Computed values

Calculations on hexagonal MoHfP (P-62m) with DFT-r2SCAN yield a one-dimensional r.m.s. amplitude of vibration of hafnium atoms at 298 K of 0.057 Å, a one-dimensional r.m.s. amplitude of vibration of molybdenum atoms at 298 K of 0.050 Å and a one-dimensional r.m.s. amplitude of vibration of phosphorus atoms at 298 K of 0.059 Å. Calculations on orthorhombic AlNaK2P2 (Ibam) with r²SCAN+rVV10 yield a one-dimensional r.m.s. amplitude of vibration of potassium atoms at 298 K of 0.144 Å, a one-dimensional r.m.s. amplitude of vibration of sodium atoms at 298 K of 0.126 Å, a one-dimensional r.m.s. amplitude of vibration of aluminum atoms at 298 K of 0.097 Å and a one-dimensional r.m.s. amplitude of vibration of phosphorus atoms at 298 K of 0.103 Å. With r²SCAN+rVV10, we obtain for monoclinic UY2Sr3P6 (C2/m) a one-dimensional r.m.s. amplitude of vibration of strontium atoms at 298 K of 0.086 Å, a one-dimensional r.m.s. amplitude of vibration of yttrium atoms at 298 K of 0.078 Å, a one-dimensional r.m.s. amplitude of vibration of uranium atoms at 298 K of 0.066 Å and a one-dimensional r.m.s. amplitude of vibration of phosphorus atoms at 298 K of 0.083 Å. With r²SCAN+rVV10, we obtain for rock-salt LaAs (Fm-3m) a one-dimensional r.m.s. amplitude of vibration of lanthanum atoms at 298 K of 0.078 Å and a one-dimensional r.m.s. amplitude of vibration of arsenic atoms at 298 K of 0.084 Å. With DFT-r2SCAN, we obtain for monoclinic SrBiO5N (Cm) a one-dimensional r.m.s. amplitude of vibration of strontium atoms at 298 K of 0.102 Å, a one-dimensional r.m.s. amplitude of vibration of bismuth atoms at 298 K of 0.095 Å, a one-dimensional r.m.s. amplitude of vibration of nitrogen atoms at 298 K of 0.129 Å and a one-dimensional r.m.s. amplitude of vibration of oxygen atoms at 298 K of 0.167 Å. With DFT-r2SCAN, we obtain for Ca2Si (Fm-3m) a one-dimensional r.m.s. amplitude of vibration of calcium atoms at 298 K of 0.108 Å and a one-dimensional r.m.s. amplitude of vibration of silicon atoms at 298 K of 0.095 Å. Calculations on YbCu4Al8 (I4/mmm) with DFT-r2SCAN yield a one-dimensional r.m.s. amplitude of vibration of ytterbium atoms at 298 K of 0.071 Å, a one-dimensional r.m.s. amplitude of vibration of copper atoms at 298 K of 0.083 Å and a one-dimensional r.m.s. amplitude of vibration of aluminum atoms at 298 K of 0.079 Å. Calculations on monoclinic In2Cu2SiS6 (Cc) with DFT-r2SCAN yield a one-dimensional r.m.s. amplitude of vibration of copper atoms at 298 K of 0.148 Å, a one-dimensional r.m.s. amplitude of vibration of indium atoms at 298 K of 0.110 Å, a one-dimensional r.m.s. amplitude of vibration of silicon atoms at 298 K of 0.087 Å and a one-dimensional r.m.s. amplitude of vibration of sulfur atoms at 298 K of 0.105 Å. Calculations on monoclinic BiZnSr2As (P2_1/m) with r²SCAN+rVV10 yield a one-dimensional r.m.s. amplitude of vibration of strontium atoms at 298 K of 0.122 Å, a one-dimensional r.m.s. amplitude of vibration of zinc atoms at 298 K of 0.126 Å, a one-dimensional r.m.s. amplitude of vibration of bismuth atoms at 298 K of 0.116 Å and a one-dimensional r.m.s. amplitude of vibration of arsenic atoms at 298 K of 0.110 Å. Calculations on brownmillerite-type GaMnCa2O5 (Pnma) with r²SCAN+U yield a one-dimensional r.m.s. amplitude of vibration of calcium atoms at 298 K of 0.086 Å, a one-dimensional r.m.s. amplitude of vibration of manganese atoms at 298 K of 0.067 Å, a one-dimensional r.m.s. amplitude of vibration of gallium atoms at 298 K of 0.072 Å and a one-dimensional r.m.s. amplitude of vibration of oxygen atoms at 298 K of 0.091 Å. With DFT-r2SCAN, we obtain for cubic magnesium indium sulfide (Fd-3m) a one-dimensional r.m.s. amplitude of vibration of magnesium atoms at 298 K of 0.103 Å, a one-dimensional r.m.s. amplitude of vibration of indium atoms at 298 K of 0.103 Å and a one-dimensional r.m.s. amplitude of vibration of sulfur atoms at 298 K of 0.095 Å. Calculations on monoclinic Mn3Ni2O8 (C2/m) with r²SCAN+U yield a one-dimensional r.m.s. amplitude of vibration of nickel atoms at 298 K of 0.066 Å, a one-dimensional r.m.s. amplitude of vibration of manganese atoms at 298 K of 0.056 Å and a one-dimensional r.m.s. amplitude of vibration of oxygen atoms at 298 K of 0.068 Å. Calculations on hexagonal lithium peroxide (P-62m) with DFT-r2SCAN yield a one-dimensional r.m.s. amplitude of vibration of lithium atoms at 298 K of 0.107 Å and a one-dimensional r.m.s. amplitude of vibration of oxygen atoms at 298 K of 0.091 Å. Calculations on orthorhombic UCu3K2S5 (Cmcm) with DFT-r2SCAN yield a one-dimensional r.m.s. amplitude of vibration of potassium atoms at 298 K of 0.137 Å, a one-dimensional r.m.s. amplitude of vibration of copper atoms at 298 K of 0.122 Å, a one-dimensional r.m.s. amplitude of vibration of uranium atoms at 298 K of 0.085 Å and a one-dimensional r.m.s. amplitude of vibration of sulfur atoms at 298 K of 0.100 Å. Calculations on tetragonal Al2Au2Ce (P4/nmm) with DFT-r2SCAN yield a one-dimensional r.m.s. amplitude of vibration of cerium atoms at 298 K of 0.086 Å, a one-dimensional r.m.s. amplitude of vibration of gold atoms at 298 K of 0.095 Å and a one-dimensional r.m.s. amplitude of vibration of aluminum atoms at 298 K of 0.095 Å. With r²SCAN+U, we obtain for monoclinic MoInO4 (P2_1/c) a one-dimensional r.m.s. amplitude of vibration of indium atoms at 298 K of 0.069 Å, a one-dimensional r.m.s. amplitude of vibration of molybdenum atoms at 298 K of 0.059 Å and a one-dimensional r.m.s. amplitude of vibration of oxygen atoms at 298 K of 0.079 Å. Calculations on rhombohedral WNb2Ba4O12 (R3m) with DFT-r2SCAN yield a one-dimensional r.m.s. amplitude of vibration of barium atoms at 298 K of 0.084 Å, a one-dimensional r.m.s. amplitude of vibration of niobium atoms at 298 K of 0.062 Å, a one-dimensional r.m.s. amplitude of vibration of tungsten atoms at 298 K of 0.065 Å and a one-dimensional r.m.s. amplitude of vibration of oxygen atoms at 298 K of 0.093 Å. With DFT-r2SCAN, we obtain for rhombohedral KZn2BO3Cl2 (R32) a one-dimensional r.m.s. amplitude of vibration of potassium atoms at 298 K of 0.194 Å, a one-dimensional r.m.s. amplitude of vibration of zinc atoms at 298 K of 0.116 Å, a one-dimensional r.m.s. amplitude of vibration of boron atoms at 298 K of 0.110 Å, a one-dimensional r.m.s. amplitude of vibration of oxygen atoms at 298 K of 0.134 Å and a one-dimensional r.m.s. amplitude of vibration of chlorine atoms at 298 K of 0.182 Å. Calculations on hexagonal CoSr3N3 (P6_3/m) with DFT-r2SCAN yield a one-dimensional r.m.s. amplitude of vibration of strontium atoms at 298 K of 0.088 Å, a one-dimensional r.m.s. amplitude of vibration of cobalt atoms at 298 K of 0.080 Å and a one-dimensional r.m.s. amplitude of vibration of nitrogen atoms at 298 K of 0.093 Å. Calculations on cubic Ti7HfN8 (Fm-3m) with DFT-r2SCAN yield a one-dimensional r.m.s. amplitude of vibration of hafnium atoms at 298 K of 0.048 Å, a one-dimensional r.m.s. amplitude of vibration of titanium atoms at 298 K of 0.060 Å and a one-dimensional r.m.s. amplitude of vibration of nitrogen atoms at 298 K of 0.058 Å. Calculations on double perovskite TaHoEu2O6 with DFT-r2SCAN yield a one-dimensional r.m.s. amplitude of vibration of europium atoms at 298 K of 0.085 Å, a one-dimensional r.m.s. amplitude of vibration of holmium atoms at 298 K of 0.063 Å, a one-dimensional r.m.s. amplitude of vibration of tantalum atoms at 298 K of 0.058 Å and a one-dimensional r.m.s. amplitude of vibration of oxygen atoms at 298 K of 0.089 Å. With r²SCAN+U, we obtain for triclinic Cr3Ca2O8 (P-1) a one-dimensional r.m.s. amplitude of vibration of calcium atoms at 298 K of 0.077 Å, a one-dimensional r.m.s. amplitude of vibration of chromium atoms at 298 K of 0.065 Å and a one-dimensional r.m.s. amplitude of vibration of oxygen atoms at 298 K of 0.078 Å. With DFT-r2SCAN, we obtain for yuanjiangite (SnAu) a one-dimensional r.m.s. amplitude of vibration of gold atoms at 298 K of 0.122 Å and a one-dimensional r.m.s. amplitude of vibration of tin atoms at 298 K of 0.115 Å. Calculations on half-Heusler PdYSb with DFT-r2SCAN yield a one-dimensional r.m.s. amplitude of vibration of yttrium atoms at 298 K of 0.077 Å, a one-dimensional r.m.s. amplitude of vibration of palladium atoms at 298 K of 0.087 Å and a one-dimensional r.m.s. amplitude of vibration of antimony atoms at 298 K of 0.075 Å. Calculations on epsilon-nickel nitride with DFT-r2SCAN yield a one-dimensional r.m.s. amplitude of vibration of nickel atoms at 298 K of 0.073 Å and a one-dimensional r.m.s. amplitude of vibration of nitrogen atoms at 298 K of 0.069 Å. Calculations on orthorhombic TiSc2O5 (Pnma) with DFT-r2SCAN yield a one-dimensional r.m.s. amplitude of vibration of scandium atoms at 298 K of 0.087 Å, a one-dimensional r.m.s. amplitude of vibration of titanium atoms at 298 K of 0.069 Å and a one-dimensional r.m.s. amplitude of vibration of oxygen atoms at 298 K of 0.092 Å. With r²SCAN+rVV10, we obtain for monoclinic InSbS (C2/m) a one-dimensional r.m.s. amplitude of vibration of indium atoms at 298 K of 0.133 Å, a one-dimensional r.m.s. amplitude of vibration of antimony atoms at 298 K of 0.138 Å and a one-dimensional r.m.s. amplitude of vibration of sulfur atoms at 298 K of 0.132 Å. With DFT-r2SCAN, we obtain for Ga5O7(OH) (P63mc) a one-dimensional r.m.s. amplitude of vibration of gallium atoms at 298 K of 0.062 Å, a one-dimensional r.m.s. amplitude of vibration of oxygen atoms at 298 K of 0.070 Å and a one-dimensional r.m.s. amplitude of vibration of hydrogen atoms at 298 K of 0.167 Å. Calculations on orthorhombic GePO4F (Pnma) with DFT-r2SCAN yield a one-dimensional r.m.s. amplitude of vibration of germanium atoms at 298 K of 0.061 Å, a one-dimensional r.m.s. amplitude of vibration of phosphorus atoms at 298 K of 0.060 Å, a one-dimensional r.m.s. amplitude of vibration of oxygen atoms at 298 K of 0.087 Å and a one-dimensional r.m.s. amplitude of vibration of fluorine atoms at 298 K of 0.089 Å. With DFT-r2SCAN, we obtain for VIr3 (Pm-3m) a one-dimensional r.m.s. amplitude of vibration of vanadium atoms at 298 K of 0.061 Å and a one-dimensional r.m.s. amplitude of vibration of iridium atoms at 298 K of 0.049 Å. With DFT-r2SCAN, we obtain for cubic Be3ZnTe4 (P-43m) a one-dimensional r.m.s. amplitude of vibration of zinc atoms at 298 K of 0.102 Å, a one-dimensional r.m.s. amplitude of vibration of beryllium atoms at 298 K of 0.104 Å and a one-dimensional r.m.s. amplitude of vibration of tellurium atoms at 298 K of 0.086 Å. Calculations on orthorhombic Tl2P2S6 (Immm) with DFT-r2SCAN yield a one-dimensional r.m.s. amplitude of vibration of thallium atoms at 298 K of 0.219 Å, a one-dimensional r.m.s. amplitude of vibration of phosphorus atoms at 298 K of 0.138 Å and a one-dimensional r.m.s. amplitude of vibration of sulfur atoms at 298 K of 0.169 Å.